| crystal | case | theory | change in outward dipole moment per cell from the initial surface to the adsorbed products [e Å] |
|---|---|---|---|
| GaN(10-10) with each topmost Ga capped by one OH and each topmost N by one H | etch step *NH + HF(g) → F (on 1 Ga) + *NH-H (HF splitting its H-F bond), in-plane cell area of 0.99 nm² | r²SCAN+rVV10 | -0.16 |